compound & symmetry & case & functional & remark & transition level above valence band (0/-1) [eV] & transition level below conduction band (0/-1) [eV] \\
\hline
alpha-Si3N4 & P31c & In on Si's site, on the 6c site with 4 N neighbours at a mean 1.74 Å & r²SCAN with HSE06 band edges + a polaron self-interaction correction & a charge may not be stable; the host's gap may be too narrow; this method missed its lab check & 1.00 & 5.13 \\